We ran TASK on carbon interstitial near the interface of nitrided SiO2 on polar 4H-SiC surfaces (0.6 Å into the amorphous SiO2 from interface 2, the C face, (000-1), of 4H-SiC against nitrided SiO2, bonded to 1 C + 1 O at charge +2, bonded to 1 C + 1 O + 1 Si at charge -2) (remark: one site in one model; includes a wider rearrangement of the stack; the same calculation in HSE06 missed its lab check) and found that its thermodynamic transition level ε(+2/0) relative to the 4H-SiC valence band maximum is 0.10 eV.
We ran HISS on an O vacancy with added H near the Al2O3/4H-SiC(0001) interface (depth 0.8 Å in a-Al2O3 from interface 1, on Si-face 4H-SiC (0001)) (remark: one site in one model; one charge is only metastable; the glass itself may hold the carrier; the same calculation in HSE06 missed its lab check) and found that its thermodynamic transition level ε(+1/0) relative to the 4H-SiC valence band maximum is 3.90 eV.